At the r2SCAN on r2SCAN+rVV10 geometries level, intact adsorbed acetylacetone (enol) on (2×2)-O/Ru(0001) (0.25 ML, hcp hollow) (coverage 0.99 per nm²) shows a WF after adsorption of 3.67 eV.
At the r2SCAN on r2SCAN+rVV10 geometries level, reacted AlEt3 (split into C4H10Al (on Mo) and C2H5 (on Mo)) on bare Mo(110) (coverage 0.89 per nm²) (remark: other products may be lower) shows a WF after adsorption of 3.86 eV.